Q: What does RPBE//r²SCAN+rVV10 give for the reaction Al(HCOO)2* + F* + HCOOH(g) → Al(HCOO)3* + HF(g) at a top Al atom (originally bonded to 3 O and 3 F) on fluorinated α-Al$_{2}$O$_{3}$(0001) with 15.3×10¹⁴ F/cm² (surface area of 1.37 nm² per cell) (remark: not checked against measurements)?
A: The ΔE of ligand uptake is 0.60 eV.

Q: What does dielectric-dependent r²SCAN hybrid on r²SCAN geometries give for Fe_Ga substitutional defect at a 30° Shockley partial with As core in GaAs (gallium(III) arsenide) (F-43m) (Burgers vector 1/6⟨112⟩, line along ⟨110⟩, glide plane (111), core structure: glide set, with its core atoms paired along the line, one defect per 16.0 Å of line) (remark: the same calculation in r2SCAN missed its lab check in Si; includes the potential of a charged line, which depends on the cell)?
A: The binding energy to the dislocation in charge state -1 (positive = attractive) is 0.56 eV.

Task: estimate the RPBE result for interstitial N at the coincidence interface of Si-terminated CoSi2(111) with N-terminated wurtzite AlN(000-1) (interfacial solute density of one atom per 1.10 nm², 9:13 surface cells in coincidence at 13.9°, AlN side strained by 0.7% and 0.7%) (remark: the same calculation in r2SCAN missed its lab check; an idealized interface, with no sites tried inside the AlN; the conductor would break within itself first).
Answer: Rice-Wang ΔW$_{sep}$ per solute, solute retained on the cleaved CoSi$_{2}$ surface (< 0 embrittling) 0.83 eV

Q: What does ωB97X-D3(BJ) give for gaseous WO(OH) (name: hydroxooxotungsten)?
A: The harmonic vibrational wavenumber (mode 1 of 6, in increasing order) is 154 cm⁻¹, the harmonic vibrational wavenumber (mode 2 of 6, in increasing order) is 442 cm⁻¹, the harmonic vibrational wavenumber (mode 3 of 6, in increasing order) is 516 cm⁻¹, the harmonic vibrational wavenumber (mode 4 of 6, in increasing order) is 706 cm⁻¹, the harmonic vibrational wavenumber (mode 5 of 6, in increasing order) is 1040 cm⁻¹ and the harmonic vibrational wavenumber (mode 6 of 6, in increasing order) is 3966 cm⁻¹.

Task: estimate the HSE06 hybrid DFT result for interstitial H in amorphous In-Ga-Zn oxide (In:Ga:Zn = 5:1:3) (mean over samples, Fermi level at the conduction band minimum, against ½H2) (remark: a learned potential made the glass; not checked against measurements).
Answer: formation energy at the most stable site in charge state +1 -1.49 eV and energy of formation at the most favourable site (charge -1, only the hydride included at -1) 0.87 eV

Q: What does r²SCAN+rVV10 give for RuO4 adsorbed on a full inhibitor layer of 2,2,6,6-tetramethyl-3,5-heptanedione (enol) (bound by Hthd → C11H19O2* + ½ H2; 1.9 per nm²) on clean Ru(0001) surface (A = 1.57 nm² per cell) (remark: not checked against measurements; the adsorbed precursor is ionized, so this holds only at about one per cell)?
A: The E$_{ads}$ of the molecule (negative = bound) is -1.06 eV.

Q: What does ωB97M-V//ωB97X-D3(BJ) give for the gas-phase dissociative ionization e⁻ + In(SiMe3)Cl2 → InCl2⁺ + SiMe3 + 2 e⁻ (remark: not checked against measurements)?
A: The thermodynamic threshold energy at 0 K is 11.01 eV.

Task: estimate the binary-encounter-Bethe (BEB) theory on Hartree-Fock orbitals with an ωB97M-V threshold result for gaseous MoCl2(CO)3 (name: tricarbonyldichloromolybdenum) (remark: not checked against measurements; Hartree-Fock's electronic state may differ from DFT's; a ground state's spin is unsure).
Answer: electron-impact TICS at 10 eV 0.179 Å², electron-impact TICS at 12 eV 0.668 Å², electron-impact TICS at 15 eV 2.23 Å², electron-impact TICS at 20 eV 5.45 Å², electron-impact TICS at 30 eV 11.0 Å² and electron-impact TICS at 50 eV 16.1 Å²

Task: estimate the r2SCAN meta-GGA result for charge-compensated Pb-doped tetragonal ZrO$_{2}$ (P42/nmc) with Pb on 6.25% of cation sites and vacancies on 3.12% of O sites (stress-free, Zr$_{30}$Pb$_{2}$O$_{62}$ SQS supercell, one configuration) (remark: not checked against measurements).
Answer: computed bandgap (counting any defect levels) 3.97 eV

Task: estimate the transition-state theory with Eckart tunneling on CCSD(T)//ωB97X-D3(BJ) result for the metathesis reaction MoCl$_{4}$ + Si$_{2}$H$_{6}$ → MoHCl$_{3}$ + SiH$_{3}$SiH$_{2}$Cl in the gas phase (remark: not checked against measurements; its basis overbinds saddles with such heavy atoms, so the barrier is probably too low).
Answer: log₁₀ of the second-order rate constant (cm³ molecule⁻¹ s⁻¹) in the infinite-pressure limit at 100 °C -27.3, log₁₀ of the second-order rate constant (cm³ molecule⁻¹ s⁻¹) in the infinite-pressure limit at 200 °C -24.4, log₁₀ of the second-order rate constant (cm³ molecule⁻¹ s⁻¹) in the infinite-pressure limit at 300 °C -22.6 and log₁₀ of the second-order rate constant (cm³ molecule⁻¹ s⁻¹) in the infinite-pressure limit at 400 °C -21.2

Task: estimate the scalar-relativistic ωB97M-V result for the Y + Tl system (two neutral atoms in free space) (lowest-lying state found, central collision (b = 0), energy in the centre-of-mass frame) (remark: not checked against measurements; lacks spin-orbit coupling, which matters here).
Answer: distance of closest approach at 1 eV 2.321 Å, distance of closest approach at 3 eV 2.149 Å, distance of closest approach at 10 eV 1.866 Å, distance of closest approach at 30 eV 1.569 Å and distance of closest approach at 100 eV 1.247 Å

Task: estimate the harmonic transition-state theory on optB88-vdW//rev-vdW-DF2 result for the reaction Al(CH3)2Cl* → Al(CH3)Cl* + CH3* on Mo(321) (remark: the same calculation in rev-vdW-DF2 missed its lab check on barriers; a lower path, on which other bonds change too, may exist; it probably has a faster way to split; further bonds break past the saddle).
Answer: log10 k$_{fwd}$ (s⁻¹) at 200 °C 9.4, log10 k$_{fwd}$ (s⁻¹) at 300 °C 10.0, log10 k$_{fwd}$ (s⁻¹) at 400 °C 10.4, log10 of the backward rate constant in site⁻¹ s⁻¹ at 300 °C and unit coverages 4.8 and log₁₀ of the surface reaction probability per collision from the gas phase at 300 °C 0.0

Task: estimate the HSE06-D3(BJ)//r²SCAN+rVV10 result for the etch step (*O)2SiF2 + NH3(g) → (*O)SiF2(NH2) + *OH (NH3 breaking the Si-O back bond; once the site has reacted with 1 HF) on SiO$_{2}$ (amorphous, OH surface density 4.1/nm²) (Si center, neighbors before reaction F (1.57 Å), F (1.58 Å), O (1.59 Å) and O (1.61 Å), scission of the 1.59 Å bond, 1.45 nm² cell) (remark: not checked against measurements; one patch of a glass that a learned potential made; one site of one small amorphous model; other bonds change too; the surface is metastable, as it has a lower form).
Answer: E(product) − E(separated reactants) -0.04 eV

Q: What does r²SCAN ΔSCF give for a hydroxyl's O at an O vacancy holding two H (charge +2) in a-In–Ga–Zn–O with cation ratio In:Ga:Zn = 3:1:2 (remark: a learned potential made the glass; some sites include a lasting rearrangement of the glass)?
A: The 1σ of the O 1s CLS (N = 5 sites) is 0.38 eV.

Task: estimate the rev-vdW-DF2 result for the reaction CH2C(O)CHCCHCH* + O* → CH2C(O)CHCCHC* + OH* on Rh(111) (remark: this method missed its lab check).
Answer: activation energy relative to the separately adsorbed reactants 1.52 eV

Task: estimate the r2SCAN meta-GGA result for V$_{3}$GeC (Cmcm) (setting with a shortest and b longest).
Answer: lattice constant a 3.058 Å, lattice constant b 9.950 Å and c-axis lattice parameter 7.816 Å

Task: estimate the transition-state theory on r²SCAN+rVV10 result for the reaction hexyne → C6H9* + H* (by C-H scission; hexyne = 3-hexyne) on bare TiSi$_{2}$ (C54) (001) (1.57 nm² surface unit cell, gas-phase pressure of 10 Pa) (remark: this method missed its lab check on sticking probabilities; assumes that the H is carried off; the adsorbed molecule has a nearly broken bond; the slab has a lower form).
Answer: log10(net TOF / s⁻¹) at 150 °C, without competing reactions 4.4, log10(net TOF / s⁻¹) at 250 °C, without competing reactions 4.4, log10(net TOF / s⁻¹) at 350 °C, without competing reactions 4.4 and log10(net TOF / s⁻¹) at 450 °C, without competing reactions 4.3

Task: estimate the HSE06 hybrid DFT result for wurtzite GaN with 12.5% Be and 12.5% Sn on the cation sublattice (stress-free, Ga$_{36}$Be$_{6}$Sn$_{6}$N$_{48}$ SQS supercell, one configuration) (remark: not checked against measurements).
Answer: static dielectric tensor component ε$_{11}$ = ε$_{22}$ at constant strain (3 ∥ c) 10.14 and static relative permittivity ε$_{r}$ along c at constant strain 11.35

Q: What does r2SCAN meta-GGA give for As replacing Ge neighboring F replacing O in rutile germania (P4$_{2}$/mnm) (ground-state configuration in each charge state) (remark: the pair may not be bound; its two charges lie on unlike sites or axes; not checked against measurements)?
A: The trap level E$_{t}$ − E$_{v}$ (2+/0) is 1.79 eV, the shift per unit pressure of the (+2/0) defect level measured from the valence band edge, E$_{T}$ − E$_{V}$ is 25 meV/GPa and the pressure derivative of the (+2/0) level depth below the conduction-band minimum is 26 meV/GPa.

Q: What does RPBE on r²SCAN geometries give for Cu diffusion via vacancies in WC (tungsten carbide) (P-6m2) (occupying the C lattice site, associated with a missing C atom) (remark: the same calculation in r2SCAN missed its lab check)?
A: The activation energy for diffusion with a frozen-in vacancy concentration is 2.17 eV.

Task: estimate the r²SCAN+rVV10 result for H$_{2}$S on free-standing graphene (molecularly adsorbed at 0.77 per nm²).
Answer: adsorbate net charge from Bader analysis 0.00 e and Φ(with adsorbate) − Φ(without adsorbate) -0.08 eV

Q: What does r²SCAN+rVV10 give for zinc-blende-type GaN alloyed with Ca and Zr at cation fractions of 16.7% and 16.7%, respectively (stress-free, Ga$_{32}$Ca$_{8}$Zr$_{8}$N$_{48}$ SQS supercell, one configuration)?
A: The effective coordination number around Ga is 3.9, the average bond length of Ga is 1.965 Å, the effective coordination number around Zr is 4.0, the average bond length of Zr is 2.069 Å, the effective coordination number around Ca is 4.0 and the average bond length of Ca is 2.286 Å.

Task: estimate the rev-vdW-DF2//r²SCAN+rVV10 result for MoF6 adsorbed on native oxide of tungsten, modeled as amorphous WO$_{3}$ with 4.1 OH per nm² (A = 1.46 nm² per cell) (remark: not checked against measurements; one patch of a glass that a learned potential made).
Answer: E$_{ads}$ of the molecule (negative = bound) -0.39 eV

Q: What does r²SCAN + T-matrix and Boltzmann transport give for Y on C's site in 4H-SiC (P63mc) (4H polytype, quasi-cubic (k) C site, charge +3, Y relaxed off the site, like an interstitial beside a vacancy, no free-carrier scattering, averaged over directions) (remark: this method missed its lab check on dopants that give free carriers; the defect's scattering is probably a little low; rough, as it's largely extrapolated to long waves)?
A: The lattice thermal conductivity κ$_{L}$ (300 K, 1e21 defects/cm³) is 46.5 W m⁻¹ K⁻¹.

Q: What does PBEsol on r²SCAN geometries give for one impact of a neutral 12 eV He atom on clean Si(100) surface with the p(2×2) buckled-dimer reconstruction (incident along the normal, aimed at a point 0.1 Å from the middle of the widest gap between the top atoms, on a line that passes 2.00 Å from Si 1.4 Å below the top and 0.10 Å from Si 2.7 Å below the top, slab at 0 K, at the moment of the greatest force on the projectile) (remark: not checked against measurements; one trajectory, not a mean)?
A: The potential energy referenced to the undisturbed surface and a distant projectile is 10.38 eV.

Q: What does r²SCAN+rVV10 give for SiCl$_{4}$(ads) on the clean (001) surface of tetragonal W$_{2}$N isotypic with β-Mo$_{2}$N (molecularly adsorbed at 0.68 per nm²) (remark: the surface is metastable, as it has a lower form; at best metastable, as a reacted form is lower in r2SCAN+rVV10; a bond of the surface opens)?
A: The deformation energy of the substrate is 1.24 eV, the ΔE$_{def}$ of the adsorbate is 3.17 eV, the ΔE$_{int}$ of the deformed adsorbate and slab is -6.84 eV, the ΔE$_{c}$,nl on adsorption (nonlocal dispersion term) is -0.60 eV, the change in vibrational zero-point energy (ZPE) due to adsorption is 0.02 eV and the highest-frequency harmonic mode of the adsorbate is 943 cm⁻¹.

Task: estimate the r²SCAN-D4//ωB97X-D3(BJ) result for the gas-phase dissociation AlH2(nBu) → AlH2 + nBu (remark: not checked against measurements).
Answer: BDE(0 K) 3.04 eV

Task: estimate the r²SCAN+rVV10 result for tetragonal (P42/nmc) ZrO2 with Al on 12.5% of the cation sites, Ge on 6.25% of the cation sites and compensating vacancies on 3.12% of the O sites (stress-free, one quasi-random Zr26Al4Ge2O62 cell) (remark: the tetragonal cell is distorted, and is tetragonal only on average).
Answer: average Bader charge of Al 2.59 e, average Bader charge of Zr 2.69 e, average Bader charge of Ge 2.52 e and average Bader charge of O -1.38 e

Task: estimate the HSE06 on r²SCAN geometries result for an O atom (bonded to 2 Ga and 1 Zn; 3.93 Å from the defect) at an O vacancy holding one H (charge +1; as H on metal; the missing O was bonded to 1 Ga and 3 Zn; nearest metals Ga at 1.7 Å, Zn at 2.1 Å, Zn at 2.4 Å, Zn at 2.8 Å and Zn at 3.3 Å) in a-In–Ga–Zn–O with cation ratio In:Ga:Zn = 1:3:6 (remark: such values missed their lab check; a learned potential made the glass).
Answer: ¹⁷O QCC (C_Q) 5.20 MHz

Task: estimate the HSE06 on r²SCAN geometries result for an In atom (bonded to 4 O; to 5 O without the defect; 2.70 Å from the defect) at an O vacancy holding two H (charge +2; as one H on metal and a hydroxyl; the missing O was bonded to 4 In; nearest metals In at 2.0 Å, In at 2.3 Å, In at 2.4 Å, In at 2.7 Å and In at 3.6 Å) in a-In–Ga–Zn–O with cation ratio In:Ga:Zn = 2:1:1 (remark: such values missed their lab check, which had only other elements; a learned potential made the glass).
Answer: quadrupole coupling constant C_Q of ¹¹⁵In -267 MHz

Task: estimate the LAK on r²SCAN geometries result for an H atom (neighbours Zn at 1.63 Å (which has 3 O), Zn at 2.13 Å (3 O), In at 2.16 Å (5 O); nearest O at 2.63 and 2.78 Å) at an O vacancy holding one H (charge 0; as H on metal; the missing O was bonded to 1 In, 1 Ga and 2 Zn; nearest metals Zn at 1.7 Å, In at 2.1 Å, Ga at 2.3 Å, Zn at 2.4 Å and In at 3.4 Å) in a-InGaZnO$_{4}$ obtained at a quenching rate of 270 K ps⁻¹ (remark: a learned potential made the glass; it may ionize in a larger cell; this form is never the stable one in HSE06).
Answer: integrated s spin density within the atom's PAW sphere 0.031 electrons

Task: estimate the r²SCAN+rVV10//rev-vdW-DF2 result for the reaction CH$_{3}$NCH$_{2}$* → CH$_{3}$NCH* + H* on Ru/Si-terminated CsCl-type RuSi(110) (remark: the same calculation in rev-vdW-DF2 missed its lab check).
Answer: E$_{a}$ from the adsorbed reactant 0.64 eV and transition-state energy referenced to the vapor-phase reactant -0.73 eV